DFT results

r2SCAN+rVV10 predicts that polar orthorhombic HfO2 (space group 29) with cation-site Ba at 3.12% and compensating O vacancies on 1.56% of the O sublattice (clamped to the polar phase's (111) plane at +3% biaxial strain, in its own lowest orientation, one quasi-random Hf31BaO63 cell) (remark: not checked against measurements) has a calculated band gap (counting any defect levels) of 4.53 eV. r2SCAN+rVV10 gives a 6-atom Rh cluster on monolayer WS2 (lowest flat-lying form) (remark: the flat form isn't level) a shortest Rh-Rh distance within the cluster of 2.49 Å, a shortest distance to a surface S atom of 2.20 Å, a net Bader charge on the cluster of 0.55 e, a net Hirshfeld spin moment on the cluster of 3.3 μB and an adhesion energy against the free cluster frozen in this shape (positive if bound) of 8.11 eV. RPBE predicts that the Σ5(110)/(7-10)[001] asymmetric tilt GB in fcc Rh (remark: not checked against measurements) has a work of separation of 3.09 J/m². transition-state theory on r2SCAN+rVV10 predicts that the reaction Si-O + H2O → Si-OH + H-O of one molecule with one Si-O bond in amorphous Zn2SiO4 (at one 1.6 Å bond picked for a low transition state, with the attacked Si bonded to 4 O, and the leaving O to 1 Si and 1 Zn at an angle of 109° to the bond) (remark: not checked against measurements; a learned potential made the glass; other bonds change too; may be several orders of magnitude too high; the search is unsure in glasses with a metal; the highest of 2 saddles; includes the molecule's move from another atom, where it may react more easily; no tunnelling or back reaction) has a log10 of the rate constant in s⁻¹ (once the molecule is beside the bond, 25 °C) of 0.2. r2SCAN ΔSCF gives a complex of O-site F and Zn-site Mg in wurtzite ZnO (charge +1, atom: F with 1 Mg at 1.97 Å and 3 Zn at 2.21 to 2.27 Å, part of the defect) (remark: such values missed their lab check, which had only other elements) a core-level F 1s binding-energy shift (relative to F on O's site at charge +1) of 0.37 eV, an initial-state part of the F 1s shift (relative to F on O's site at charge +1) of 0.06 eV and a final-state (screening) part of the F 1s shift (relative to F on O's site at charge +1) of 0.31 eV. ωB97X-D3(BJ) predicts that gaseous LuOCl⁻ (doublet, anion of: chlorooxolutetium) has a Lu-O distance of 1.830 Å, a Lu-Cl distance of 2.535 Å and a Cl-Lu-O angle of 119 degrees. r2SCAN+rVV10 predicts that ferroelectric orthorhombic (Pca2_1) HfO2 with 3.12% uncompensated oxygen vacancies (per O site) ((001) film at +2% biaxial strain, Hf32O62 cell) has an effective coordination number of Hf of 6.5, a mean bond length of Hf of 2.142 Å, an effective coordination number of O of 3.4 and a mean bond length of O of 2.142 Å. ωB97X-D3(BJ) gives a ligand-transfer intermediate in the gas-phase reaction ScCl3 + Al(C2H5)3 → Sc(C2H5)Cl2 + Al(C2H5)2Cl (singlet, with both the old and the new bonds) a Sc-Cl distance (bond that the reaction breaks) of 2.41 Å, a Sc-Cl Mayer bond order (bond that the reaction breaks) of 0.69, a Al-C distance (bond that the reaction breaks) of 2.11 Å, a Al-C Mayer bond order (bond that the reaction breaks) of 0.55, a Sc-C distance (bond that the reaction forms) of 2.28 Å and a Sc-C Mayer bond order (bond that the reaction forms) of 0.56.